Simulation summary

At the harmonic transition-state theory on RPBE//rev-vdW-DF2 level, the reaction Ru(PhEt)(chd)* → Ru(cyclo[C(CH2CH2)CHCHCHCHCH])(chd)* + H* on Ru(10-15) (PhEt: ethylbenzene, chd: 1,3-cyclohexadiene) (remark: a bond is so stretched that an adsorbate may be little more than its pieces) shows a log10 of the forward rate constant in s⁻¹ (200 °C) of 7.0, a log10 of the forward rate constant in s⁻¹ (300 °C) of 7.9, a log10 of the forward rate constant in s⁻¹ (400 °C) of 8.6 and a log10 of the backward rate constant in s⁻¹ (300 °C, per site at unit coverages) of 10.1.